At the HSE06+SOC level, positive charge carriers (holes) in Hf2N2Se (P63/mmc) shows a thermopower at 600 K for a doping level of 1e+18 cm⁻³ of 565 μV/K, a thermopower at 600 K for a doping level of 1e+19 cm⁻³ of 368 μV/K, a thermopower at 600 K for a doping level of 1e+20 cm⁻³ of 184 μV/K and a thermopower at 600 K for a doping level of 1e+21 cm⁻³ of 67 μV/K.
According to r²SCAN+SOC, La2MnAl3 (R-3m) has a m_L(Mn) with spins along the c direction of -0.012 μB and an orbital moment of Mn for a-axis magnetisation of 0.004 μB.
According to r2SCAN, Ti2V2Ru (I4/mmm) (remark: The state that began with all its spins parallel has lost its moments, and lies 59 meV per spin above this order in r2SCAN, which is far less than parallel spins do in the model. So its spins don't follow the model, and none of these values can be relied on) has a paramagnetic Curie–Weiss temperature of -782 K.
At the r²SCAN+SOC level, ZrMnCo2Ir2Al2 (P-4m2) shows an orbital moment of Co for a-axis magnetisation of 0.020 μB and an orbital moment of Ir for a-axis magnetisation of -0.010 μB.